formula, symmetry, system, functional, remark, result
4H-silicon carbide, -, "Al in an interstitial position, 4H polytype, charge +3", HSE06, -, separation between the aluminum atom and each of its 4 nearest carbon atoms 1.88 Å; spring constant along the Al–C axis for each of the 4 nearest C atoms 12.8 eV/Å²; separation between the aluminum atom and each of its 6 nearest silicon atoms 2.36 Å; spring constant along the Al–Si axis for each of the 6 nearest Si atoms 9.7 eV/Å²
Al(111) + 7.3 O/nm² (adsorbed on the bare surface), -, "reaction O(g) → O(surface), 0.83 nm² cell", rev-vdW-DF2//r²SCAN+rVV10, r2SCAN+rVV10 missed its lab check, average ΔE of reaction over the coverage range from zero to the present coverage -7.76 eV
RuI2(ads) on RuAl(100) with Al termination, -, -, rev-vdW-DF2, this method missed its lab check, "formation energy with Ru(s), HI(g) and H2(g) as reference states -2.50 eV"
zinc-blende GaAs, F-43m, interstitial Ar, DD-RSH-CAM, a lower state may be missing; this method missed its lab check, sole stable charge state 0.00 e
the aqueous cleavage of the Si-C bond of Si(OH)3-CH3 (a cluster model of a low-k organosilicate) by water, -, "3 further explicit waters, in pure water, associative path", r²SCAN-D4/SMD//B3LYP-D4, this method missed its lab check, "effective activation Gibbs energy at 25 °C (maximum rise above the lowest preceding minimum, reactants included) 185.5 kJ/mol; log₁₀(k_TST/s⁻¹) per bond (pure H₂O, 25 °C) -19.7"
Ru(0001) with adsorbed AlCl3, -, -, rev-vdW-DF2, "this method missed its lab check; some starts fell apart, so it may be short-lived", "adsorption energy (negative values indicate binding) -2.33 eV; formation energy with Al(s), HCl(g) and H2(g) as reference states -5.33 eV"
OH-terminated amorphous SiO2 (4.1 OH nm⁻²), -, "Mo atom (in Cl2MoO; bonded to O and 2 Cl, and to 2 O of the surface) of the adsorbed product of the step O-H* + O-MoOCl3* → (O)2MoOCl2* + HCl (earlier: MoOCl4 binds at O-H and loses Cl as HCl), coverage 0.69 per nm²", r²SCAN on r²SCAN+rVV10 geometries, "one small patch, and a learned potential made the glass; the surface is metastable, as it has a lower form; the product may have lower forms; less sure, as electrons probably drifted into a level that the hole pulls down", "Bader charge on core-ionised Mo, counting the hole's positive charge 2.29 e; core-hole-induced increase in the adsorbate's Bader electron count (overestimates CT) 0.60"
amorphous InGaZnO4 of low density (5.24 g/cm³), -, "In atom (bonded to 5 O; 3.66 Å from the defect) at an O vacancy (charge 0; the missing O was bonded to 2 In and 2 Zn; nearest metals In at 1.5 Å, Zn at 2.3 Å, In at 2.3 Å, Zn at 3.3 Å and Ga at 3.4 Å)", LAK on r²SCAN geometries, "such values missed their lab check, which had only other elements; a learned potential made the glass", ¹¹⁵In quadrupolar coupling constant C_Q 180 MHz
polar orthorhombic (Pca21) HfO2 with La on 3.12% of the cation sites and Ta on 3.12% of the cation sites, -, "stress-free, one quasi-random Hf30LaTaO64 cell", PBEsol, -, "average clamped static dielectric constant 23.2; low-frequency dielectric constant along [100], the long axis, at constant strain 20.7; low-frequency dielectric constant along [010], clamped cell 25.8; static dielectric constant along the polar c axis at fixed strain 23.2"
m-hafnia, -, "Fe in an interstitial position, charge 0, spin 1, about C1 symmetry, nucleus: Hf with 7 O at 2.09 to 2.25 Å and 1 Fe at 2.62 Å, 2.62 Å from the atom with the most spin", r²SCAN on HSE06 geometries, "hardly checked against measurements for such a metal; the orbital term is left out, and may be large; the isotropic part lacks core polarization", Hf-177 isotropic HFCC -9.97 MHz; b(¹⁷⁷Hf) in A∥ = a + 2b -1.15 MHz
anatase TiO2(001) ALD starting surface with 4.7 terminal hydroxyls (OH) per nm², -, "reaction O-H* + MoO2Cl2 → O-MoO2Cl* + HCl (first ligand exchange), 1.28 nm² cell", transition-state theory on HSE06-D3(BJ)//r²SCAN+rVV10, r2SCAN+rVV10 missed its lab check on barriers; the products lie above the transition state, "log₁₀ of the rate of crossing the barrier from the gas, per free site, in s⁻¹, at p = 1 Torr and T = 200 °C 4.5; log₁₀ of the rate of crossing the barrier from the gas, per free site, in s⁻¹, at p = 1 Torr and T = 300 °C 3.6; log₁₀ of the rate of crossing the barrier from the gas, per free site, in s⁻¹, at p = 1 Torr and T = 400 °C 3.0"
the second transition state in the aqueous cleavage of the Si-Si bond of SiHF2-SiH3 (a cluster model of silicon) by HF2⁻, -, "3 further explicit waters, etchant at 1 mol/L, associative path; at this point: Si-F forms and H transfer", B3LYP-D4/C-PCM, -, Si-Si bond distance (bond to the leaving group) 2.369 Å; magnitude of the unstable-mode frequency 187 1/cm; length of the forming Si–F bond 2.233 Å; angle of the bond being formed to the leaving-group bond 83 deg
CF3 on the bare molybdenum (110) surface, -, "coverage 0.89 per nm², intact", rev-vdW-DF2, -, shortest C-Mo bond length between adsorbate and surface 2.23 Å
"atomic F adsorbed on hydroxylated monoclinic ZrO2(-111), with 2.3 terminal OH, 2.3 bridging OH and 2.3 H2O per nm²", -, coverage 0.75 per nm², HSE06-D3//r²SCAN+rVV10, not checked against measurements, E_ads (negative for stable adsorption) -2.38 eV; adsorption energy with respect to 1/2 F2(g) -1.60 eV
bare Cu(111), -, "reaction Hthd → thd* + H* (by O-H scission; Hthd = 2,2,6,6-tetramethyl-3,5-heptanedione (enol)), 1.48 nm² cell", r²SCAN+rVV10, -, O–H separation at the saddle point for the bond that breaks 1.37 Å; TS imaginary frequency (lower bound) 1246 1/cm; ΔZPE‡ relative to the separated reactants -0.27 eV
c-CH(CH3)CH2CH2CH2CH2/Ir(111), -, -, detailed balance with unit sticking on rev-vdW-DF2, this method missed its lab check on binding energies, common logarithm of the desorption rate coefficient k_des in s⁻¹ at 200 °C 8.3; common logarithm of the desorption rate coefficient k_des in s⁻¹ at 300 °C 9.8; common logarithm of the desorption rate coefficient k_des in s⁻¹ at 400 °C 10.8
cubic hafnium mononitride, No. 225, "Mo substitutional on Hf, rich limits set by the pure elements or spontaneous vacancies, ignoring other compounds", r²SCAN, not checked against measurements, "solution energy of Mo under Hf-rich conditions, relative to bulk Mo 2.29 eV; solution energy of Mo under N-rich conditions, relative to bulk Mo 1.40 eV"
amorphous In-Ga-Zn oxide (In:Ga:Zn = 3:1:2), -, "O atom (bonded to 1 In and 2 Ga; 2.84 Å from the defect) at interstitial H (charge +1; as a hydroxyl; nearest metals Zn at 2.2 Å, Ga at 2.5 Å, In at 2.6 Å, In at 2.9 Å and In at 2.9 Å)", LAK on r²SCAN geometries, such values missed their lab check; a learned potential made the glass, ¹⁷O quadrupolar coupling constant C_Q 4.91 MHz
bare amorphous Al2O3 substrate, -, surface Al atom (bonded to 3 O; 0.5 Å below the surface's top heavy atom), HSE06 ΔSCF on r²SCAN+rVV10 geometries, "one small patch, and a learned potential made the glass; its calibration, in a metal, may not carry over", Al 2p3/2 XPS binding energy on the vacuum scale with single-line experimental calibration 79.98 eV
gas-phase reaction MoOF4 + SiH(OSiH3)3 → MoH(OSi(OSiH3)3)F4, -, second reactant: a molecular model of a hydride; surface modeled: silica, transition-state theory with Eckart tunneling on ωB97M-V//ωB97X-D3(BJ), not checked against measurements, log₁₀[k∞(100 °C)/(cm³ molec⁻¹ s⁻¹)] -32.7; log₁₀[k∞(200 °C)/(cm³ molec⁻¹ s⁻¹)] -29.0; log₁₀[k∞(300 °C)/(cm³ molec⁻¹ s⁻¹)] -26.6; log₁₀[k∞(400 °C)/(cm³ molec⁻¹ s⁻¹)] -24.9
amorphous In-Ga oxide (In:Ga = 1:2), -, "In atom (neighbours O at 2.07, 2.10, 2.11, 2.20 and 2.30 Å; nearest metal Ga at 3.10 Å; 2.27 Å from the defect) at an O vacancy (charge +1; the missing O was bonded to 1 In and 2 Ga; nearest metals Ga at 1.8 Å, Ga at 2.0 Å, In at 2.3 Å, In at 3.3 Å and Ga at 3.5 Å)", r²SCAN, a learned potential made the glass; it may ionize in a larger cell; this form is never the stable one in HSE06, s-orbital spin population in the atom's PAW sphere 0.007 electrons; p-orbital spin population in the atom's PAW sphere 0.004 electrons; local d spin magnetization in the PAW sphere 0.002 electrons
amorphous Ga-Zn oxide (Ga:Zn = 2:1), -, "Zn atom (bonded to 4 O; to 5 O without the defect; 3.15 Å from the defect) at an O vacancy holding one H (charge -1; as H on metal; the missing O was bonded to 3 Ga; nearest metals Ga at 1.9 Å, Ga at 1.9 Å, Ga at 2.3 Å, Zn at 3.2 Å and Ga at 3.3 Å)", HSE06 on r²SCAN geometries, "such values missed their lab check; a learned potential made the glass; metals trap two of the electrons, and in HSE06 such forms are almost never as stable as charge +1", electric quadrupole interaction constant C_Q(⁶⁷Zn) -23.0 MHz
"layered hexagonal Al0.83Sc0.17N doped with 12.5 cat% Y, held flat", -, "stress-free, one quasi-random Al34Sc8Y6N48 cell", r²SCAN+rVV10, not checked against measurements, energy relative to the wurtzite-type (B4) structure 142.5 meV per formula unit
molybdenite (molybdenum disulphide), No. 194, "Mg substitutional on Mo, in the growth that favours it most, with chemical potentials relative to the elements of -3.38 eV for Mg and -2.94 eV for Mo", r²SCAN+rVV10 with HSE06 band edges, an unsure finite-size correction; not checked against measurements, "E_f(q = -3, EF = E_VBM) 6.73 eV"
the aqueous cleavage of the Si-O bond of Si(OSiH3)(OH)2-OSiH3 (a cluster model of SiO2) by F⁻, -, "3 further explicit waters, etchant at 1 mol/L, associative path", LC-ωPBE-D3(BJ)/SMD//B3LYP-D4, this method missed its lab check, "Gibbs energy change ΔG for forming the prereaction complex from the separated reactants at 25 °C 24.7 kJ/mol; relative Gibbs energy of TS1 (Si-F formation, 25 °C, separated reactants taken as zero) 47.0 kJ/mol; ΔG(INT) vs. separated reactants (adduct, 25 °C) 36.6 kJ/mol; relative free energy of TS2 at 25 °C (Si-O cleavage, separated reactants taken as zero) 78.0 kJ/mol; ΔG of the product complex vs. separated reactants (25 °C) 43.5 kJ/mol"
aqueous cleavage of the Si-Si bond of Si(OSiH3)3-SiH3 (a cluster model of silicon under its native oxide) by HF, -, "3 further explicit waters, etchant at 1 mol/L, associative path", PBE0-D3(BJ)/SMD//B3LYP-D4, this method missed its lab check, "Gibbs energy change ΔG for forming the prereaction complex from the separated reactants at 25 °C 34.2 kJ/mol; Gibbs free energy of the first transition state (Si-F bond formation and 2 H transfers) relative to the separated reactants at 25 °C 62.6 kJ/mol; relative Gibbs energy of intermediate 1 (adduct, 25 °C, separated reactants = 0) 57.2 kJ/mol; ΔG(separated reactants → TS2) for Si–Si bond cleavage at 25 °C 104.9 kJ/mol; Gibbs free energy of the second intermediate (bond cleaved, new group on the central atom) relative to the separated reactants at 25 °C 91.0 kJ/mol; free energy of the third activated complex (H transfer) relative to the sum of the individual reactant free energies at 25 °C 92.0 kJ/mol"
"layered hexagonal ZnO doped with 66.7 cat% Mg, held flat", -, "clamped to the wurtzite phase's (0001) plane at +1% biaxial strain, one quasi-random Mg32Zn16O48 cell", HSE06 on r²SCAN+rVV10 geometries, not checked against measurements, total energy relative to the wurtzite-structure film 113.2 meV per formula unit
reaction of Pt(CH3)* with H* to form Pt* and CH4* on Si-terminated PtSi(011) (cell with b < a < c), -, -, harmonic transition-state theory on RPBE//rev-vdW-DF2, "the saddle is only one stage's, and another may be higher; DFT didn't follow the whole path", "log10 of the forward rate constant in s⁻¹ at 200 °C, per site at unit coverages 4.1; log10 of the forward rate constant in s⁻¹ at 300 °C, per site at unit coverages 5.8; log10 of the forward rate constant in s⁻¹ at 400 °C, per site at unit coverages 7.0; log10 of the reverse reaction rate per site in s⁻¹ at unit coverages and 300 °C 11.0"
monoclinic Pt5Se4, No. 14, "r2SCAN structure, axes b < a < c", r²SCAN + spin-orbit coupling + Boltzmann transport with a constant relaxation time, the same calculation in r2SCAN missed its lab check on Hall coefficients for a constant mean free path, "ordinary Hall coefficient R0 in the weak-field limit at 295 K, averaged over directions (negative for electron-like carriers) 0.255 ×10⁻¹⁰ m³/C"
the gas-phase reaction SnCl(NMe2)3 → SnCl(NMe2)2 + NMe2, -, -, PBE0-D3(BJ), not checked against measurements, "reaction enthalpy for bond cleavage at 298 K 208.2 kJ/mol; entropy of reaction, ΔS_rxn (T = 298 K, P = 1 bar) 211 J/(mol K)"
"F_i in an amorphous-SiO2 stack bounded by Mo(110) electrodes, with 1.8 more O atoms per nm²", -, "5.7 Å from the electrode's outer plane at interface 1, in the amorphous SiO2, 8.9×10¹³ per cm²", LAK, one site in one model; includes a wider rearrangement of the stack; only one void was searched; not checked against measurements, "formation energy at the metal gate Fermi level, chemical potential from F2 molecules -4.42 eV"
surface decomposition of SiHCl3* to SiHCl2* + Cl* on the Si termination of NiSi2(111), -, -, optB88-vdW//rev-vdW-DF2, the same calculation in rev-vdW-DF2 missed its lab check, "forward barrier Ea,fwd, referenced to the adsorbed reactant 0.49 eV; energy of the activated complex relative to the reactant in the gas phase -0.01 eV"